DFT results

rMS-RPBEl gives S substituting for N in TaNbN2 (P-3m1) (25% S) a density of states within about 0.4 eV of the Fermi level of 0.421 states/eV per atom.

r2SCAN+SOC gives Sn substituting for Sb in Ca2Pd3Sb (P63/mmc) (1 in 6) a density of states within about 0.4 eV of the Fermi level of 0.469 states/eV per atom.

HSE06 predicts that a neutral Y-on-Ga antisite (Y_Ga) (site 3 of 3) in Y4Ga3Al (No. 25) (32-atom supercell) has a density of states within about 0.4 eV of the Fermi level of 0.628 states/eV per atom.

HISS gives Co2Ni2GeSi3 (No. 6) a density of states within about 0.4 eV of the Fermi level of 0.177 states/eV per atom.

LDA gives Sr4TiRuO8 (No. 65) a density of states within about 0.4 eV of the Fermi level of 0.277 states/eV per atom, a spin polarisation near the Fermi level of -79.25 % and a largest spin moment on one atom of 1.247 μB.

HSE06 predicts that Ta2NbIn2Se6 (No. 5) has a density of states within about 0.4 eV of the Fermi level of 0.254 states/eV per atom.

PBEsol gives a neutral native Fe interstitial (Fe_i) in BaFe2C2 (No. 139) (25-atom supercell) a density of states within about 0.4 eV of the Fermi level of 0.762 states/eV per atom, a spin polarisation near the Fermi level of -5.20 %, a net spin moment of the cell of 0.692 μB and a largest spin moment on one atom of 0.541 μB.

PBEsol gives a F substitutional on O (F_O) in MgLa2YO (No. 123) (1 out of 6) a density of states within about 0.4 eV of the Fermi level of 0.834 states/eV per atom.